Computed values

When monoclinic InSr₆Ba₃ (P2₁/m) is calculated with r²SCAN, the saturation magnetisation μ_0M_s is 0.001 T and the spin polarisation P(EF) is -34 %.

We ran r²SCAN on monoclinic Ag₂LaTeO₆ (P2₁/c) and found that its saturation magnetisation μ_0M_s is 0.085 T and its spin polarisation P(EF) is -90 %.

When WNi6Pt2 (P-1) is calculated with r²SCAN, the saturation magnetisation μ_0M_s is 0.23 T and the spin polarisation P(EF) is -38 %.

We ran r²SCAN on NpPuO6Br2 (C2/m) and found that its saturation magnetisation μ_0M_s is 0.12 T and its spin polarisation P(EF) is 89 %.

When tetragonal Ir₃NiSr₂Si₄ (P4̄m2) is calculated with r²SCAN, the saturation magnetisation μ_0M_s is 0.026 T and the spin polarisation P(EF) is 0.0 %.

When monoclinic Co₂Na₂F₇ (C2/m) is calculated with r2SCAN+U, the saturation magnetisation μ_0M_s is 0.085 T.

We ran r²SCAN on tetragonal CuNi₁₂Ge₃ (P4/mmm) and found that its saturation magnetisation μ_0M_s is 0.22 T and its spin polarisation P(EF) is -68 %.

When monoclinic Ir₂CaSr₃O₉ (P2₁/c) is calculated with r²SCAN, the saturation magnetisation μ_0M_s is 0.24 T and the spin polarisation P(EF) is -100 %.

We ran r2SCAN+rVV10 on Fr3Rb2(O2)4 (C2/m) and found that its saturation magnetisation μ_0M_s is 0.11 T and its spin polarisation P(EF) is -100 %.

When Cs3Tl2NpF9 (P-3m1) is calculated with r2SCAN+U, the saturation magnetisation μ_0M_s is 0.093 T.

When cubic Mn₂₃Lu₆ (Fm3̄m) is calculated with r²SCAN, the saturation magnetisation μ_0M_s is 0.82 T and the spin polarisation P(EF) is 64 %. In the lab, it shows a saturation moment per atom of 0.317 μB (spontaneous magnetization).

When tetragonal GaMnCuTe₄ (P4₁22) is calculated with r2SCAN+rVV10, the saturation magnetisation μ_0M_s is 0.20 T and the spin polarisation P(EF) is 41 %.

We ran r2SCAN+U on V4O9 (C2/m) and found that its saturation magnetisation μ_0M_s is 0.13 T.

When tetragonal CuFeSc₂ (P4/mmm) is calculated with r²SCAN, the saturation magnetisation μ_0M_s is 0.22 T and the spin polarisation P(EF) is -38 %.

When hexagonal Au₂Ni₃La (P6/mmm) is calculated with r²SCAN, the saturation magnetisation μ_0M_s is 0.026 T and the spin polarisation P(EF) is -34 %.

When rhombohedral MnHgTe₂ (R3m) is calculated with r2SCAN+rVV10, the saturation magnetisation μ_0M_s is 0.35 T and the spin polarisation P(EF) is 69 %.